When an In atom (neighbours O at 2.05, 2.17, 2.18, 2.19, 2.29 and 2.60 Å; nearest metal Zn at 3.14 Å; 4.47 Å from the defect) at an O vacancy (charge +1; the missing O was bonded to 2 Ga and 1 Zn; nearest metals Ga at 1.8 Å, Ga at 1.8 Å, Zn at 2.2 Å, Ga at 3.2 Å and In at 3.4 Å) in amorphous InGaZnO4 of low density (5.24 g/cm³) is calculated with LAK on r2SCAN geometries (remark: a learned potential made the glass; this form is never the stable one in HSE06), the s contribution to the local spin moment in the PAW sphere is 0.003 electrons, the np↑ − np↓ within the atomic PAW sphere is 0.002 electrons and the d contribution to the atomic spin moment inside the PAW sphere is 0.001 electrons.